antifluorite dimagnesium stannide by PET-OMat-S (machine-learned potential) => formation energy per atom -0.18 eV per atom; vs lab value: formation enthalpy = -76.57 kJ/mol, or -0.2645 eV/atom (antifluorite, 300 K)
ordered Sr₀.₅Ca₀.₅HfO₂F₂ (Pm) by SevenNet-l3i5 (machine-learned potential) => formation energy per atom -3.58 eV per atom
ordered InSe₀.₅S₀.₅ (P6₃mc) by r2SCAN+D3(BJ) (remark: doubtful: it includes the strain energy of another functional's geometry) => formation energy per atom -0.71 eV per atom
Li₁₆TaNbP₈O (R3) by DFT-PBEsol => formation energy per atom -0.82 eV per atom
NbCoTe₂ (P2₁/c), atomically thin sheet, 1 layer by PBE+D3(BJ) => formation energy per atom -0.25 eV per atom
TiMoTe₄ (Pmn2₁), atomically thin sheet, 1 layer by vdW-DF-cx (remark: doubtful: it includes the strain energy of another functional's geometry) => formation energy per atom -0.25 eV per atom
CaSn₃Se₃S (Pm3̄m) by DFT-r2SCAN => formation energy per atom -0.89 eV per atom
CsKTe3 (Cmc21) by PBE+D3 (remark: doubtful: it includes the strain energy of another functional's geometry) => formation energy per atom -0.75 eV per atom
MoSn₂S₆ (R3̄), atomically thin sheet, 1 layer by rev-vdW-DF2 => formation energy per atom -0.46 eV per atom
ordered In₀.₅Al₀.₅N (R3m) by DFT-PBE => formation energy per atom -0.52 eV per atom
ordered WSe₁.₅S₀.₅ (Cm), atomically thin sheet, 1 layer by MACE-MPA-0+D3(BJ) (machine-learned potential) => formation energy per atom -0.58 eV per atom
ordered W₀.₅Mo₀.₅O₂ (Cm) by DFT (LDA) (remark: doubtful: it includes the strain energy of another functional's geometry) => formation energy per atom -2.36 eV per atom
Zn3Ag5 (Amm2) by PET-OMAD-S (machine-learned potential) => formation energy per atom -0.06 eV per atom
PtPdSi2 (Pmc21) by DFT (LDA) (remark: doubtful: it includes the strain energy of another functional's geometry) => formation energy per atom -0.64 eV per atom
ordered Mg₀.₅Zn₀.₅Al₂O₄ (F4̄3m) by DFT-PBEsol => formation energy per atom -2.92 eV per atom
ordered Sn₀.₁Ge₀.₁Si₀.₈C (Pm) by DFT (LDA) (remark: doubtful: it includes the strain energy of another functional's geometry) => formation energy per atom -0.02 eV per atom